[r2SCAN+rVV10] HfS2 (P-3m1) with 2.08% As substitution for S (6.2×10²⁰ cm⁻³), bulk layered crystal, periodic neutral dopants, undoped r2SCAN+rVV10 lattice, site symmetry 3m (remark: not checked against measurements): ⟨d_NN⟩ around As = 2.661 angstrom, As offset from the regular lattice position = 0.17 angstrom, magnetic moment per impurity atom = 1 μ_B, average first-nearest-neighbor (1NN) distance at the host site prior to substitution = 2.539 angstrom